DFT (PBE) predicts that a (010)-oriented surface of AlYGe in Cmcm (10.3 Å film) (remark: doubtful: it includes the strain energy of another functional's geometry) has a surface energy of 1.2 J/m2.
GFN1-xTB (tight binding) gives Ge5Si2C in P3m1 a density of states within about 0.4 eV of the Fermi level of 0.128 states/eV per atom.
r2SCAN meta-GGA predicts that Br substituting for Se (BrSe) (8-fold site) in Cu3Se2 in Cmm2 (1 in 12) has a density of states within about 0.4 eV of the Fermi level of 0.436 states/eV per atom.
MACE-MPA-0+D3(BJ) (machine-learned potential) gives SeS2 in C2 (remark: doubtful: it relaxed to a cell whose proportions differ from the given one's by over 8%) a volume of 27 Å³/atom.